Simulation summary

transition-state theory with Eckart tunneling on PBE0-D3(BJ)//ωB97X-D3(BJ) gives the gas-phase ligand exchange WCl5 + Si2H6 → WHCl4 + SiH3SiH2Cl (remark: not checked against measurements; strong spin-orbit coupling is left out) a decadic logarithm of the reaction rate constant in cm³ per molecule per second at 100 °C in the high-pressure limit of -21.3, a decadic logarithm of the reaction rate constant in cm³ per molecule per second at 200 °C in the high-pressure limit of -19.8, a decadic logarithm of the reaction rate constant in cm³ per molecule per second at 300 °C in the high-pressure limit of -18.9 and a decadic logarithm of the reaction rate constant in cm³ per molecule per second at 400 °C in the high-pressure limit of -18.2. r2SCAN on HSE06 geometries predicts that a vacancy of Ge next to a vacancy of Si in zinc-blende SiGe (F-43m) (an ordered alloy, charge -2, spin 1, about Cs symmetry, nucleus: Si with 3 Ge at 2.41 to 2.51 Å, 4.33 Å from the atom with the most spin, mean of 2 alike) (remark: the isotropic part lacks core polarization) has an isotropic ²⁹Si hyperfine parameter A_iso of -26.1 MHz and an axial component b of the ²⁹Si hyperfine tensor (A∥ = a + 2b) of -1.90 MHz. HSE06 gives a Si dangling bond (backed by three Si, a centre of the Pb family) near the interface of nitrided SiO2 on Si(110) (0.8 Å into the Si from interface 1) (remark: one site in one model) a net spin polarization N↑ − N↓ in charge state +1 of 0.00 μB, a shortest bond length of the Si atom, to Si, charge state +1 of 2.301 Å and an IAO charge on the silicon atom (q = +1) of 0.13 e. PBEsol gives a single copper adatom on copper (100) with ruthenium on a quarter of the top-layer lattice sites (remark: the added element's arrangement is assumed) a distance to the closest Cu atom at the energetically most favorable site of 2.39 Å, a height above the topmost atom of the clean surface at the most stable adsorption site of 1.56 Å, a Bader charge at the most stable site of 0.03 e and an absolute value of the Hirshfeld-projected spin moment on the adatom, most stable site of 0.00 μB. rev-vdW-DF2//r2SCAN+rVV10 predicts that the reaction HCl(g) → Cl(surface) + 1/2 H2(g) on Ag(111) surface carrying 3.5 adsorbed chlorine atoms per nm², with no termination before adsorption (0.86 nm² cell) (remark: r2SCAN+rVV10 missed its lab check) has an average reaction energy from zero to this coverage of -0.81 eV. r2SCAN predicts that an In atom (bonded to 6 O; 3.69 Å from the defect) at an O vacancy holding one H (charge -1; as H on metal; the missing O was bonded to 2 In and 2 Zn; nearest metals Zn at 1.9 Å, Zn at 2.0 Å, In at 2.2 Å, In at 2.4 Å and Zn at 3.3 Å) in a-InZnO (In:Zn = 1:2) (remark: not checked against measurements; a learned potential made the glass; it may ionize in a larger cell; metals trap two of the electrons, and in HSE06 such forms are almost never as stable as charge +1; without the cell's charged background, about 0.2 eV higher per unit of positive charge; with the core hole its sign may differ) has an initial-state In 1s binding energy relative to the average for indium in the defect-free film of 0.06 eV and an initial-state chemical shift of the In 1s XPS binding energy from the same atom's defect-free value of 0.12 eV. r2SCAN with HSE06 band edges gives a cerium dopant on a lanthanum site in hexagonal lanthanum oxide (P-3m1, #164) (with the pure elements as reservoirs) (remark: not checked against measurements) a formation energy (E_F = E_g/2) of -0.40 eV and a preferred defect charge q with the electron chemical potential at mid-gap of 1 e. HSE06 on r2SCAN+rVV10 geometries gives anatase-phase TiO2 with 1 Er substituted for Ti and 1 H inserted interstitially in a cell of 8 formula units (lowest arrangement found, stress-free) (remark: the same calculation in r2SCAN+rVV10 missed its lab check; these methods wrongly put other TiO2 phases below rutile) a relative energy (rutile = 0) of -72.9 meV per formula unit. a mean-field microkinetic model on rev-vdW-DF2 (worse than guessing on published processes) gives thermal ABC-type ALD of WSi2 (A = WCl6, B = SiCl4, C = H2) on Si-terminated tetragonal WSi2(112) (doses: 10 Pa for 2 s then 100 Pa for 10 s then 100 Pa for 10 s, with 5 s purges) (remark: this model missed its lab check; some by-products' volatility is assumed; saturation is unsure, as dense layers rebuild the surface; no growth of WSi2, with solid WCl3 favoured; that may be false, as this functional puts deposition too far uphill) a net areal density of Si atoms added per cycle at 200 °C of 0.00 atoms/nm² and a net areal density of W atoms added per cycle at 200 °C of 0.00 atoms/nm². r2SCAN gives the bcc Mo(110) / 7.2 O atoms per nm² / hcp Ru(0001) junction (listed from the bottom up, matched at 14:15 surface cells, strained by up to 1.4%, each crystal's close-packed rows turned from the last one's by 11°) (remark: this method missed its lab check; an idealized interface) a work of separation at the weakest cut of 2.77 J m-2. harmonic transition-state theory on rev-vdW-DF2 gives the dissociation of Ir(CH3C(CH2)CH3)F5* into IrF5* and CH3C(CH2)CH3* on Al/Ir-terminated IrAl(110) (remark: this method missed its lab check on barriers; the path may rise further; only an estimate, as no saddle converged) a decadic logarithm of the forward rate coefficient in s⁻¹ at 200 °C of 10.1, a decadic logarithm of the forward rate coefficient in s⁻¹ at 300 °C of 10.5, a decadic logarithm of the forward rate coefficient in s⁻¹ at 400 °C of 10.7 and a base-10 logarithm of the per-site reverse rate constant in s⁻¹ at 300 °C and unit coverages of 3.2. rev-vdW-DF2 predicts that atomic Al adlayer on W(110) (1.14 nm² cell) has a Φ(θ = 12.3 nm⁻²) of 4.48 eV, an average QTAIM (Bader) charge per adsorbate at 12.3 nm⁻² of 0.38 e, a Φ(θ = 14.1 nm⁻²) of 4.62 eV and an average QTAIM (Bader) charge per adsorbate at 14.1 nm⁻² of 0.32 e.